Crystal & Space group & System & Method & Result \\
\hline
AlNi$_{7}$ & I4/mmm & - & HSE06 & density of states within about 0.2 eV of the Fermi energy 0.264 states/eV per atom; electron spin polarization in an energy window around E$_{F}$ -4.78 %; largest atomic spin magnetic moment 1.004 Bohr magnetons \\
Co$_{2}$MoTi$_{3}$Si$_{3}$ & Amm2 & - & HSE06 & density of states within about 0.2 eV of the Fermi energy 0.366 states/eV per atom \\
TiAl3-type Pd3In & I4/mmm & - & r2SCAN+SOC & density of states within about 0.2 eV of the Fermi energy 0.381 states/eV per atom; average electron speed at the Fermi level 6.831 10⁵ m/s \\
As$_{4}$Te$_{3}$ & R$\bar{3}$m & +0.8% isotropic strain within the (0001) plane & LDA & density of states within about 0.2 eV of the Fermi energy 0.065 states/eV per atom \\